First-principles data

* low-density non-crystalline InGaZnO4 (mass density 4.75 g/cm³), In atom (neighbours O at 2.07, 2.08, 2.09, 2.26 and 2.49 Å; nearest metal Ga at 3.21 Å; 2.81 Å from the defect) at interstitial H (charge +1; as a hydroxyl; nearest metals In at 2.7 Å, In at 2.8 Å, Zn at 2.9 Å, In at 3.2 Å and In at 3.6 Å): DFT (r2SCAN) (remark: not checked against measurements; a learned potential made the glass; includes a lasting rearrangement of the glass; without the cell's charged background, about 0.2 eV higher per unit of positive charge; with the core hole its sign may differ) initial-state In 1s binding-energy shift (relative to its element's mean in the defect-free film) 0.51 eV, initial-state In 1s binding-energy shift (relative to the same atom without the defect) 0.53 eV
* amorphous In-Ga-Zn oxide (In:Ga:Zn = 5:1:3), In atom (neighbours O at 2.17, 2.19, 2.23, 2.25 and 2.35 Å; H at 1.82 Å; nearest metal Zn at 3.08 Å; 1.82 Å from the defect) at an O vacancy holding two H (charge 0; as two H on metals; the missing O was bonded to 2 In and 1 Zn; nearest metals In at 2.1 Å, In at 2.1 Å, Zn at 2.2 Å, In at 3.2 Å and Zn at 3.2 Å): DFT (r2SCAN) (remark: not checked against measurements; a learned potential made the glass; with the core hole its sign may differ) initial-state In 1s binding-energy shift (relative to its element's mean in the defect-free film) 0.25 eV, initial-state In 1s binding-energy shift (relative to the same atom without the defect) -0.70 eV
* glassy In2O3, In atom (bonded to 5 O; 3.05 Å from the defect) at interstitial H (charge +1; as a hydroxyl; nearest metals In at 2.7 Å, In at 2.7 Å, In at 2.8 Å, In at 3.1 Å and In at 3.3 Å): DFT (r2SCAN) (remark: not checked against measurements; a learned potential made the glass; includes a lasting rearrangement of the glass; without the cell's charged background, about 0.2 eV higher per unit of positive charge; with the core hole its sign may differ) initial-state In 1s binding-energy shift (relative to its element's mean in the defect-free film) -0.12 eV, initial-state In 1s binding-energy shift (relative to the same atom without the defect) -0.11 eV
* amorphous mixed oxide of indium, gallium and zinc in the atomic proportions 2:1:1, In atom (bonded to 6 O; 3.93 Å from the defect) at interstitial H (charge +1; as a hydroxyl; nearest metals In at 2.6 Å, In at 2.7 Å, In at 2.7 Å, Zn at 2.8 Å and Ga at 3.2 Å): DFT (r2SCAN) (remark: not checked against measurements; a learned potential made the glass; without the cell's charged background, about 0.2 eV higher per unit of positive charge; with the core hole its sign may differ) initial-state In 1s binding-energy shift (relative to its element's mean in the defect-free film) -0.24 eV, initial-state In 1s binding-energy shift (relative to the same atom without the defect) 0.01 eV
* amorphous mixed oxide of indium, gallium and zinc in the atomic proportions 4:1:1, In atom (bonded to 6 O; 2.56 Å from the defect) at interstitial H (charge +1; as a hydroxyl; nearest metals In at 2.3 Å, In at 2.6 Å, Zn at 2.6 Å, In at 2.6 Å and In at 2.8 Å): DFT (r2SCAN) (remark: not checked against measurements; a learned potential made the glass; without the cell's charged background, about 0.2 eV higher per unit of positive charge; with the core hole its sign may differ) initial-state In 1s binding-energy shift (relative to its element's mean in the defect-free film) -0.14 eV, initial-state In 1s binding-energy shift (relative to the same atom without the defect) 0.26 eV
* amorphous In-Zn oxide (In:Zn = 1:3), In atom (bonded to 6 O; 3.92 Å from the defect) at interstitial H (charge -1; as a hydroxyl; nearest metals Zn at 2.2 Å, Zn at 2.4 Å, Zn at 2.4 Å, Zn at 2.4 Å and Zn at 2.4 Å): DFT (r2SCAN) (remark: not checked against measurements; a learned potential made the glass; it may ionize in a larger cell; metals trap two of the electrons, and in HSE06 such forms are almost never as stable as charge +1; without the cell's charged background, about 0.2 eV higher per unit of positive charge; with the core hole its sign may differ) initial-state In 1s binding-energy shift (relative to its element's mean in the defect-free film) 0.18 eV, initial-state In 1s binding-energy shift (relative to the same atom without the defect) 0.15 eV
* amorphous In-Zn oxide (In:Zn = 2:1), In atom (bonded to 6 O; 3.78 Å from the defect) at interstitial H (charge -1; as a hydroxyl; nearest metals Zn at 2.5 Å, Zn at 2.6 Å, In at 2.6 Å, In at 2.6 Å and In at 2.8 Å): DFT (r2SCAN) (remark: not checked against measurements; a learned potential made the glass; it may ionize in a larger cell; metals trap two of the electrons, and in HSE06 such forms are almost never as stable as charge +1; includes a lasting rearrangement of the glass; without the cell's charged background, about 0.2 eV higher per unit of positive charge; with the core hole its sign may differ) initial-state In 1s binding-energy shift (relative to its element's mean in the defect-free film) 0.07 eV, initial-state In 1s binding-energy shift (relative to the same atom without the defect) 0.06 eV
* amorphous oxide of In and Ga in the atomic ratio 1:1, In atom (with a share of the trapped electrons; neighbours O at 2.15, 2.24, 2.24, 2.30 and 2.44 Å; nearest metal Ga at 2.68 Å; 2.86 Å from the defect) at interstitial H (charge -1; as a hydroxyl; nearest metals Ga at 2.4 Å, Ga at 2.5 Å, Ga at 2.5 Å, Ga at 2.8 Å and In at 2.9 Å): DFT (r2SCAN) (remark: not checked against measurements; a learned potential made the glass; it may ionize in a larger cell; metals trap two of the electrons, and in HSE06 such forms are almost never as stable as charge +1; includes a lasting rearrangement of the glass; without the cell's charged background, about 0.2 eV higher per unit of positive charge; with the core hole its sign may differ) initial-state In 1s binding-energy shift (relative to its element's mean in the defect-free film) -0.07 eV, initial-state In 1s binding-energy shift (relative to the same atom without the defect) 0.02 eV
* amorphous mixed oxide of indium, gallium and zinc in the atomic proportions 10:1:1, In atom (bonded to 5 O; 2.59 Å from the defect) at an O vacancy (charge +2; the missing O was bonded to 4 In; nearest metals In at 2.1 Å, In at 2.4 Å, In at 2.6 Å, In at 2.6 Å and Zn at 3.4 Å): DFT (r2SCAN) (remark: not checked against measurements; a learned potential made the glass; without the cell's charged background, about 0.2 eV higher per unit of positive charge; with the core hole its sign may differ) initial-state In 1s binding-energy shift (relative to its element's mean in the defect-free film) 0.12 eV, initial-state In 1s binding-energy shift (relative to the same atom without the defect) 0.09 eV
* amorphous In-Ga oxide (In:Ga = 3:1), In atom (bonded to 5 O; 3.06 Å from the defect) at interstitial H (charge -1; as a hydroxyl; nearest metals Ga at 2.5 Å, In at 2.6 Å, In at 2.9 Å, Ga at 3.0 Å and In at 3.1 Å): DFT (r2SCAN) (remark: not checked against measurements; a learned potential made the glass; metals trap two of the electrons, and in HSE06 such forms are almost never as stable as charge +1; without the cell's charged background, about 0.2 eV higher per unit of positive charge; with the core hole its sign may differ) initial-state In 1s binding-energy shift (relative to its element's mean in the defect-free film) 0.05 eV, initial-state In 1s binding-energy shift (relative to the same atom without the defect) 0.07 eV